DFT results

crystal  symmetry  system  method  remark  result
Ti-doped polar orthorhombic Hf0.5Zr0.5O2 (Pca2₁) with Ti on 6.25% of cation sites  -  (111) layer under equibiaxial strain of +3%, one Hf15Zr15Ti2O64 special quasi-random cell, domain-wall-free polarization reversal through the tetragonal phase  LDA  not checked against measurements  energy barrier for polarization reversal 28.6 meV per formula unit; energy difference between the reversed and initial states at fixed dopant positions 4.6 meV per formula unit; ferroelectric polarization Ps along c, half of the total reversal 2P_s 45.9 μC cm⁻²
dissociation of adsorbed CHCHCHC into CCHCHC* and H* on Si-terminated NbSi2(10-12)  -  -  r2SCAN+rVV10//rev-vdW-DF2  not checked against measurements  ΔrE for separately adsorbed species -0.05 eV
HfSiO4  I41/amd  As on O's site  HSE06  not checked against measurements  ZPL (h⁺ capture at q = -1) 4.30 eV; relaxation energy for hole capture in charge state -1 1.07 eV; avg. phonon energy (h⁺ capture at q = -1) 65 meV; ΔEb (classical, nonradiative hole capture, q = -1) 2.43 eV; peak emission energy Eem for hole capture at charge -1 (if radiative) 3.23 eV; PL FWHM (300 K, hole capture, initial charge -1) 0.67 eV
a-InGaZnO (In:Ga:Zn = 1:1:2)  -  In atom (neighbours O at 2.09, 2.16, 2.18, 2.24 and 2.34 Å; H at 2.20 Å; nearest metal Zn at 2.91 Å; 2.09 Å from the defect) at an O vacancy holding one H (charge 0; as H on metal; the missing O was bonded to 1 In, 1 Ga and 2 Zn; nearest metals Zn at 1.9 Å, Ga at 2.0 Å, In at 2.1 Å, Zn at 2.3 Å and Zn at 3.4 Å)  LAK on r2SCAN geometries  a learned potential made the glass; it may ionize in a larger cell; this form is never the stable one in HSE06  s-like net spin within the atom's PAW radius 0.003 electrons; p spin population ρp inside the atom's PAW sphere 0.002 electrons; atomic d spin population ρd within the PAW radius 0.001 electrons
NiSi  Pnma  Ni vacancy  r2SCAN  not checked against measurements; a lower path may exist  ΔVm along a 3.4 Å³; ν0 (Vineyard), a-axis hop 230 THz; absolute value of the saddle-point imaginary phonon frequency for diffusion along a 4.7 THz
reaction ScCp3(g) + 3 AlH3(N(CH3)3)(g) → Al3Sc(s) + 3 CpH(g) + 3 N(CH3)3(g) + 3 H2(g)  -  -  RPBE//rev-vdW-DF2  this method missed its lab check, putting depositions too far uphill  reaction energy (electronic) 0.05 eV; free energy change of the reaction at 200 °C, 1 bar of each gas -3.16 eV; free energy change of the reaction at 300 °C, 1 bar of each gas -3.82 eV; free energy change of the reaction at 400 °C, 1 bar of each gas -4.47 eV
a stack of MoS2, WS2 and WS2 (bottom to top) in AbA BaB AcA stacking  -  sites lettered from the bottom, anions in capitals, strained to a common lattice  rev-vdW-DF2 with spin-orbit coupling  not checked against measurements  absolute Γ-point VBM position (referenced to the vacuum above) -5.494 eV; layer-resolved VBM weight (layer 1, numbered bottom to top) 12 %; layer-resolved VBM weight (layer 2, numbered bottom to top) 58 %; layer-resolved VBM weight (layer 3, numbered bottom to top) 30 %; E_CBM(K) − E_vac (top side) -4.462 eV; wavefunction weight on layer 1 from the bottom at the conduction band edge Ec 100 %
the gas-phase reaction Mo(CO)5 + Si(OH)2(OSiH3)2 → MoH(OSi(OH)(OSiH3)2)(CO)5  -  second reactant: a molecular model of a geminal silanol; surface modeled: silica  PW6B95-D3(BJ)//ωB97X-D3(BJ)  not checked against measurements  298 K reaction enthalpy -13.0 kJ/mol
gold (Au)  #225  stretched along [110], otherwise unconstrained  r2SCAN  -  length of the most stretched Au–Au bond at 5% tensile strain 3.063 Å; length of the most stretched Au–Au bond at 7.5% tensile strain 3.136 Å
a-InGaZnO (In:Ga:Zn = 2:2:1)  -  O atom (of a hydroxyl; neighbours Ga at 1.82 Å (which has 4 O), In at 2.13 Å (6 O); H at 1.010 Å; 1.01 Å from the defect) at interstitial H (charge +1; as a hydroxyl; nearest metals Ga at 2.3 Å, Ga at 2.3 Å, Zn at 2.4 Å, Zn at 2.5 Å and In at 2.6 Å), smeared by 1 eV, energy axis anchored to the peak position measured for ZnO  r2SCAN with half a core hole  such values missed their lab check; a learned potential made the glass; includes a lasting rearrangement of the glass  O K-edge absorption onset at a cross section of 0.25 Mb 533.88 eV; center of gravity of the O K-edge absorption from 528 to 548 eV 540.89 eV; position of the 1st of 3 absorption peaks at the O K edge 535.5 eV; energy of the 2nd of 3 peaks in the O K-edge XANES 542.0 eV; hν at O K-edge XAS peak 3 of 3 545.4 eV
ferroelectric o-phase (Pca21) HfO2 (001) layer between two grounded V (110) contacts  -  film thickness 8 cation planes, BCC V electrodes strained to the film, sharp interfaces, single domain, cubic fluorite reference for P  LDA on r2SCAN+rVV10 geometries  the same calculation in r2SCAN+rVV10 missed its lab check; includes any change in the interface's bonding  electron barrier with polarization pointing away from the electrode minus that with it pointing toward the electrode 0.26 eV
low-density amorphous InGaZnO4 (5.24 g/cm³)  -  Zn atom (bonded to 3 O and 1 H; to 4 O without the defect; 1.72 Å from the defect) at an O vacancy holding one H (charge -1; as H on metal; the missing O was bonded to 1 In, 1 Ga and 1 Zn; nearest metals Ga at 1.7 Å, Zn at 1.9 Å, Zn at 2.9 Å, In at 3.2 Å and In at 3.6 Å)  r2SCAN  not checked against measurements; a learned potential made the glass; it may ionize in a larger cell; metals trap two of the electrons, and in HSE06 such forms are almost never as stable as charge +1; without the cell's charged background, about 0.2 eV higher per unit of positive charge; with the core hole its sign may differ  Zn 1s XPS binding energy shift (initial-state approximation) referenced to the mean of all Zn sites in the defect-free film 0.53 eV; initial-state chemical shift of the Zn 1s XPS binding energy from the same atom's defect-free value 0.76 eV
dipolar dissociation (DD) channel e⁻ + VOF2 → F⁻ + [VOF]⁺ + e⁻ (gas phase)  -  -  PBE0-D3(BJ)//ωB97X-D3(BJ)  not checked against measurements  minimum energy thermochemically required for the reaction at 0 K 11.08 eV
TS of the ligand exchange MoBr4(g) + SiH2Cl2(g) → MoBr3Cl(g) + SiH2BrCl(g)  -  triplet PES  ωB97X-D3(BJ)  -  bond-forming Si···Br distance 2.52 Å; Mayer bond index for the forming Si-Br bond 0.61
AlI adsorbed on the Al/Ir termination of IrAl(110)  -  -  rev-vdW-DF2  this method missed its lab check  adsorption energy E_ads (negative = bound) -3.40 eV; formation energy relative to Al(s), HI(g) and H2(g) -2.90 eV
gas-phase dissociative electron attachment e⁻ + GaHMe → GaH + CH3⁻  -  -  ωB97M-V//ωB97X-D3(BJ)  not checked against measurements  minimum energy thermochemically required for the reaction at 0 K 1.38 eV
the gas-phase reaction [Sr(Me-amd)2]2 → 2 Sr(Me-amd)2  -  Me-amd: N,N'-dimethylacetamidinato  a collision-limit estimate on ωB97M-V//PBE0-D3(BJ)  not checked against measurements  log10 of the upper-bound first-order rate constant (s⁻¹) in the high-pressure limit at 200 °C -2.0; log10 of the upper-bound first-order rate constant (s⁻¹) in the high-pressure limit at 300 °C 1.7; log10 of the upper-bound first-order rate constant (s⁻¹) in the high-pressure limit at 400 °C 4.4
solid Ga(Me)3  -  molecular crystal, space group C2/c, Z = 8 in the primitive cell  r2SCAN-D4//rev-vdW-DF2  the same calculation in rev-vdW-DF2 missed its lab check on differences between like compounds; melting and decomposition are ignored; this method overstates metal-organics' vapor pressures, on average over tenfold; a very soft mode may overstate the entropy and pressure  log10 of the vapor pressure in Pa at -125 °C -4.3; log10 of the vapor pressure in Pa at -75 °C 0.5; log10 of the vapor pressure in Pa at -25 °C 3.2; log10 of the vapor pressure in Pa at 25 °C 5.0; T_sub at a vapor pressure of 1 Torr 225 K
Ru(CH3C(CH2)CC(CH2)CH3)(EtCp) adsorbed on Ru(10-11)  -  -  RPBE//rev-vdW-DF2  the same calculation in rev-vdW-DF2 missed its lab check; some starts fell apart, so it may be short-lived  formation energy relative to Ru(s), CH4(g) and H2(g) 15.08 eV
amorphous Ta2O5 surface with an OH density of 4.7 nm⁻²  -  reaction O-H* + Ru(tmm)(CO)3 → O-Ru(CO)3(tmm·H)* (Ru(tmm)(CO)3 = tricarbonyl(trimethylenemethane)ruthenium) at a full inhibitor layer of acetic acid (bound by AcOH + OH* → C2H3O2* + H2O; 3.9 per nm²), less one molecule per cell,, surface cell area 1.27 nm², p = 10 Pa  transition-state theory on optB88-vdW//r2SCAN+rVV10  not checked against measurements; one patch of a glass that a learned potential made; the product can fall back, so it assumes a further step that takes 1 s; the slab has a lower form; with estimated vibrations  log10 of the net turnover frequency in s⁻¹ at 150 °C, neglecting competing reactions -5.0; log10 of the net turnover frequency in s⁻¹ at 250 °C, neglecting competing reactions -5.3; log10 of the net turnover frequency in s⁻¹ at 350 °C, neglecting competing reactions -6.7
amorphous Si2N2O with 1.7 NH2, 3.4 OH and 3.4 NH per nm²  -  reaction MoF6 → MoF5* + F* (opening one of the surface's Si-N bonds), 1.18 nm² cell  r2SCAN+rVV10  this method missed its lab check on barriers; a higher saddle may lie on the way; its edge-sharing tetrahedra may be unusually reactive; one patch of a glass that a learned potential made; the slab has a lower form  transition-state energy relative to the separated reactants 0.26 eV
isolated neutral Ar–Zr diatomic system  -  most stable electronic state found  scalar-relativistic r2SCAN  -  energy of the next electron configuration found above the lowest at 1.3 Å separation 0.50 eV; energy of the next electron configuration found above the lowest at 1.4 Å separation 0.30 eV; energy of the next electron configuration found above the lowest at 1.5 Å separation 0.13 eV; energy of the next electron configuration found above the lowest at 1.6 Å separation 0.03 eV; energy of the next electron configuration found above the lowest at 1.8 Å separation 0.12 eV; energy of the next electron configuration found above the lowest at 2 Å separation 0.06 eV
rutile TiO2 with 2 Al for Ti and 1 O vacancy in 12 formula units  -  one quasi-random cell, stress-free, space group P1  r2SCAN+rVV10  not checked against measurements  effective coordination number (ECN) of aluminum 4.9; largest deviation of Al from its ideal lattice site 0.37 Å; largest deviation of O from its ideal lattice site 0.20 Å
wurtzite Al0.75Sc0.25N containing 8.33 at.% lutetium relative to total cations  -  fully relaxed, single Al32Sc12Lu4N48 SQS  r2SCAN+rVV10  -  average Bader charge per Al atom 2.49 e; average Bader charge per Lu atom 1.92 e; average Bader charge per Sc atom 1.88 e; average Bader charge per N atom -2.29 e